Calculated properties

- YPa$_3$V$_4$WSi$_3$O$_{28}$ in P1: r2SCAN+U net magnetic moment 0.00 μB per atom
- ordered Ge$_{0.5}$Si$_{0.5}$ in R$\bar{3}$m: the study of doping limits (r2SCAN, against HSE06's band edges) n-type doping limit below the conduction-band bottom -0.87 eV, p-type doping limit above the valence-band top -1.60 eV